First-principles data

C12H8AgAsF6N4S (space group P-1) was studied in r²SCAN+rVV10, where its Ag 4d PDOS per atom integrated over occupied states equals 9.8, its centroid of the occupied Ag 4d PDOS (E_VBM = 0) equals -2.17 eV, its C 2p PDOS per atom integrated over occupied states equals 2.6, its centroid of the occupied C 2p PDOS (E_VBM = 0) equals -5.82 eV, its As 4s PDOS per atom integrated over occupied states equals 0.6 and its centroid of the occupied As 4s PDOS (E_VBM = 0) equals -12.25 eV.